Task: estimate the rigid-ion Morse (force field) result for ordered Ba0.5Ca0.5ZrO3 (Amm2, orthorhombic).
Answer: energy relative to the P4/mmm (form 1) phase -4.75 meV atom⁻¹